Calculated properties

HSE06 hybrid DFT gives an adatom of P on free-standing monolayer h-BN (remark: such values missed their lab check) a transition level above valence band (+1/0) of 0.74 eV, a transition level relative to the vacuum level (+1/0) of -5.83 eV, a transition level above valence band (0/-1) of 4.12 eV and a transition level relative to the vacuum level (0/-1) of -2.44 eV.
DD-r2SCAN gives Ag at the Ge position (Ag_{Ge}) in rutile GeO₂ (most favourable atomic arrangement for each defect charge) (remark: not checked against measurements) a transition level above valence band (+1/0) of 1.35 eV, a pressure coefficient of the transition level's height above the valence band (+1/0) of 18 meV/GPa and a pressure coefficient of the transition level's depth below the conduction band (+1/0) of 34 meV/GPa.
PBEsol on r2SCAN geometries predicts that an extra Ru atom in phosphosilicate glass with one P to eight Si (mean over cells' lowest sites) (remark: not checked against measurements; the glass is a bond-switching model) has a transition level above valence band (+3/+2) of 0.03 eV, a transition level above valence band (+2/+1) of 1.51 eV, a transition level above valence band (+1/0) of 1.92 eV and a transition level above valence band (0/-1) of 3.52 eV.
DD-r2SCAN gives Rh at the Ga position (Rh_{Ga}) in beta-Ga₂O₃ (C2/m) (most favourable atomic arrangement for each defect charge) (remark: not checked against measurements) a transition level above valence band (+2/+1) of 0.81 eV, a pressure coefficient of the transition level's height above the valence band (+2/+1) of -4 meV/GPa and a pressure coefficient of the transition level's depth below the conduction band (+2/+1) of 48 meV/GPa.
DD-r2SCAN gives H at an interstitial site (Hᵢ) in rock-salt MgO (most favourable atomic arrangement for each defect charge) (remark: not checked against measurements) a transition level above valence band (+1/-1) of 6.05 eV, a pressure coefficient of the transition level's height above the valence band (+1/-1) of 20 meV/GPa and a pressure coefficient of the transition level's depth below the conduction band (+1/-1) of 44 meV/GPa.
dielectric-dependent range-separated hybrid r2SCAN gives an adatom of Au on free-standing monolayer WS2 (2H) under 2% biaxial compression (remark: such values missed their lab check) a transition level above valence band (+1/0) of 0.63 eV, a transition level below conduction band (+1/0) of 2.49 eV, a transition level relative to the vacuum level (+1/0) of -5.73 eV, a transition level above valence band (0/-1) of 2.48 eV, a transition level below conduction band (0/-1) of 0.65 eV and a transition level relative to the vacuum level (0/-1) of -3.88 eV.
r2SCAN+rVV10+SOC predicts that freestanding 1T-HfSe₂ monolayer with one Ni adatom (remark: such values missed their lab check) has a transition level above valence band (0/-1) of 0.87 eV, a transition level below conduction band (0/-1) of -0.08 eV, a transition level relative to the vacuum level (0/-1) of -4.85 eV, a transition level above valence band (-1/-2) of 1.22 eV, a transition level below conduction band (-1/-2) of -0.43 eV and a transition level relative to the vacuum level (-1/-2) of -4.50 eV.
DD-r2SCAN gives a Ge–vacancy defect pair (Ge_{Si}–V_{N}) in beta-Si₃N₄ (N site surrounded by 3 Si atoms averaging 1.74 Å away, m_tot(q = -2) = 1 μB, m_tot(q = -3) = 0 μB, q = -2 not in its ground-state configuration) (remark: it has rearranged away from the named sites) a transition level above valence band (-2/-3) of 4.69 eV and a transition level below conduction band (-2/-3) of 2.26 eV.
r2SCAN+rVV10+SOC gives Nb on W's site beside N on Se's site in free-standing monolayer 2H-WSe2 (remark: such values missed their lab check) a transition level above valence band (0/-1) of 0.46 eV, a transition level below conduction band (0/-1) of 0.95 eV, a transition level relative to the vacuum level (0/-1) of -4.62 eV, a transition level above valence band (-1/-2) of 1.42 eV, a transition level below conduction band (-1/-2) of -0.01 eV and a transition level relative to the vacuum level (-1/-2) of -3.66 eV.
HSE06 + a hydrogenic model with r2SCAN's band mass predicts that Se on P's site in zinc-blende InP (F-43m) (remark: this method missed its lab check) has a transition level above valence band (+1/0) of 1.42 eV and a transition level below conduction band (+1/0) of 0.00 eV. Measurements on InP (F-43m) find a defect level below the conduction band of 7 meV (for Se, donor).
HSE06 hybrid DFT gives freestanding 1T-PtS₂ monolayer with one Bi adatom (remark: depends on the cell's size; such values missed their lab check) a transition level above valence band (+1/0) of 1.17 eV, a transition level below conduction band (+1/0) of 1.51 eV and a transition level relative to the vacuum level (+1/0) of -5.84 eV.
r2SCAN meta-GGA predicts that Rh at an interstitial site (Rhᵢ) in α-Al₂O₃ (M_tot = 0 μ_B at q = -1, M_tot = 1 μ_B at q = -2) (remark: the same atoms are lower as another defect; this method missed its lab check) has a transition level above valence band (-1/-2) of 6.79 eV and a transition level below conduction band (-1/-2) of 0.36 eV.
r2SCAN+rVV10+SOC gives N interstitial inside the layer of free-standing monolayer 2H-MoSe₂ (remark: the same atoms are lower as another defect; such values missed their lab check) a transition level above valence band (+1/0) of 0.05 eV, a transition level below conduction band (+1/0) of 1.41 eV, a transition level relative to the vacuum level (+1/0) of -5.43 eV, a transition level above valence band (0/-1) of 1.70 eV, a transition level below conduction band (0/-1) of -0.24 eV and a transition level relative to the vacuum level (0/-1) of -3.78 eV.
HISS gives H at an interstitial site (Hᵢ) in Si₂N₂O (Cmc2₁) (M_tot = 0 μ_B at q = +1, M_tot = 1 μ_B at q = 0) (remark: one charge is never the lowest (negative U); this method missed its lab check) a transition level above valence band (+1/0) of 4.82 eV and a transition level below conduction band (+1/0) of 2.61 eV.
HSE06 hybrid DFT predicts that O interstitial in amorphous Ga-Zn-O (Ga:Zn = 2:1) (at a site where it rests at charge 0 as a peroxide ion, with O bonded to Ga at 1.89 Å, Ga at 2.00 Å, Zn at 2.45 Å, and O bonded to Zn at 1.97 Å, Ga at 2.07 Å) (remark: a learned potential made the glass; not checked against measurements, and a related check on crystals missed; one site in one model) has a transition level above valence band (0/-2) of 1.84 eV.
DD-PBE0 on r2SCAN geometries predicts that an excess In atom in non-crystalline Al₃O₃N (ensemble mean over amorphous models, lowest-energy site in each) (remark: not checked against measurements; a learned potential made the glass; charge or spin leaves the guest in some cells; an electronic state is unsure) has a transition level above valence band (+1/0) of 5.20 eV.
r2SCAN+rVV10 with HSE06 band edges predicts that B at an interstitial site (Bᵢ) in rhombohedral Sb₂Te₃ (R-3m) (remark: an unsure finite-size correction; not converged with the cell's size; a lower state may be missing; spin-orbit coupling matters here, and is left out; a charge may not be stable; this method missed its lab check) has a transition level above valence band (+1/-1) of 0.42 eV and a transition level below conduction band (+1/-1) of 0.01 eV.
DD-RSH-CAM gives P at the O position (P_{O}) in monoclinic HfO₂ (Wyckoff 4e, neighbour shell 3 × Hf + 1 × O, d_avg = 2.19 Å) (remark: an unsure finite-size correction; this method missed its lab check) a transition level above valence band (+5/+3) of 3.23 eV and a transition level below conduction band (+5/+3) of 3.56 eV.
DD-RSH-CAM + a hydrogenic model with r2SCAN's band mass predicts that Zn at the Ga position (Zn_{Ga}) in cubic GaP (remark: this method missed its lab check) has a transition level above valence band (0/-1) of 0.06 eV and a transition level below conduction band (0/-1) of 2.25 eV. As measured, GaP (F-43m) has a defect level above the valence band of 0.07 eV (for Zn, acceptor, approximate).
HSE06 hybrid DFT predicts that Rh at an interstitial site (Rhᵢ) in diamond cubic Si (Fd-3m) (M_tot = 1 μ_B at q = 0, M_tot = 0 μ_B at q = -1) has a transition level above valence band (0/-1) of 0.58 eV and a transition level below conduction band (0/-1) of 0.56 eV.
HISS predicts that Ir at the Si position (Ir_{Si}) in α-quartz SiO₂ (P3₂21) (M_tot = 2 μ_B at q = -1, M_tot = 1 μ_B at q = -2) (remark: this method missed its lab check) has a transition level above valence band (-1/-2) of 7.19 eV and a transition level below conduction band (-1/-2) of 1.78 eV.
rev-vdW-DF2 predicts that freestanding 1T-SnSe₂ monolayer with one Ni adatom (remark: such values missed their lab check) has a transition level above valence band (+2/+1) of -0.57 eV, a transition level below conduction band (+2/+1) of 1.29 eV, a transition level relative to the vacuum level (+2/+1) of -6.75 eV, a transition level above valence band (+1/0) of 0.11 eV, a transition level below conduction band (+1/0) of 0.61 eV and a transition level relative to the vacuum level (+1/0) of -6.07 eV.
G0W0 from r2SCAN + r2SCAN relaxation energies gives Ru at the Ta position (Ru_{Ta}) in ferroelectric LiTaO₃ (remark: less sure for a partly filled d or f shell; the host's gap is unsure; not converged with the cell's size; not checked against measurements) a transition level above valence band (-2/-3) of 4.58 eV.
DD-RSH-CAM predicts that manganese incorporated on the carbon sublattice in 3C-carborundum (remark: less sure for a partly filled d or f shell; a charge may not be stable; this method missed its lab check) has a transition level above valence band (+3/+2) of 0.29 eV and a transition level below conduction band (+3/+2) of 2.16 eV.
HSE06 hybrid DFT gives C at an interstitial site (Cᵢ) in As₂Se₃ (C2/m) (remark: a lower state may be missing; a charge may not be stable; this method missed its lab check) a transition level above valence band (+4/+2) of 0.09 eV and a transition level below conduction band (+4/+2) of 0.93 eV.
G0W0 from r2SCAN + r2SCAN relaxation energies gives O at an interstitial site (Oᵢ) in w-AlN (remark: a lower state may be missing; the host's gap may be too narrow; not converged with the cell's size; not checked against measurements) a transition level above valence band (+1/0) of 0.96 eV and a transition level above valence band (0/-2) of 3.65 eV.
r2SCAN with HSE06 band edges predicts that Gd at the Ti position (Gd_{Ti}) in rutile TiO₂ (P4₂/mnm) (remark: the host's gap is unsure; the carriers probably lie mostly on the host's atoms; this method missed its lab check; 4f levels left out) has a transition level above valence band (+1/-1) of 0.53 eV and a transition level below conduction band (+1/-1) of 2.85 eV.
HSE06 hybrid DFT predicts that La on Si's site in HfSiO4 (I41/amd) (remark: less sure for a partly filled d or f shell; a charge may not be stable; the host's gap may be too narrow; not checked against measurements) has a transition level above valence band (+3/+2) of 0.66 eV, a transition level below conduction band (+3/+2) of 6.55 eV, a transition level above valence band (+2/+1) of 0.70 eV, a transition level below conduction band (+2/+1) of 6.51 eV, a transition level above valence band (+1/0) of 2.13 eV and a transition level below conduction band (+1/0) of 5.09 eV.
DD-RSH-CAM + a hydrogenic model with r2SCAN's band mass gives B at the Si position (B_{Si}) in ordered Ge₀.₂₅Si₀.₇₅ (P-4m2) (at the 1c lattice site of an ordered alloy, surrounded by 4 silicon atoms averaging 2.36 Å from the site) (remark: this method missed its lab check) a transition level above valence band (0/-1) of 0.03 eV and a transition level below conduction band (0/-1) of 0.87 eV.
r2SCAN meta-GGA gives substitutional Pt (Pt_{Ge}) in diamond-cubic Ge (Fd-3m) (M_tot = 0 μ_B at q = 0, M_tot = 1 μ_B at q = -1) (remark: the spin is unsure; this method missed its lab check) a transition level above valence band (0/-1) of 0.37 eV and a transition level below conduction band (0/-1) of 0.08 eV. Experimentally, Ge (Fd-3m) has a defect level above the valence band of 0.04 eV (for Pt, acceptor) and a defect level below the conduction band of 0.2 eV (for Pt, acceptor, upper level, substitutional, Hall effect).
r2SCAN meta-GGA gives a vacancy of Zn in wurtzite ZnO (P63mc) (net spin 1 μB at charge -1 and 0 μB at charge -2) (remark: this method missed its lab check) a transition level above valence band (-1/-2) of 0.58 eV and a transition level below conduction band (-1/-2) of 0.67 eV.
r2SCAN meta-GGA gives In on Ga's site next to a vacancy of N in wurtzite GaN (P63mc) (net spin 0 μB at charge +3 and 1 μB at charge +2) (remark: one charge would lose its carrier to a band; this method missed its lab check) a transition level above valence band (+3/+2) of -0.52 eV and a transition level below conduction band (+3/+2) of 2.89 eV.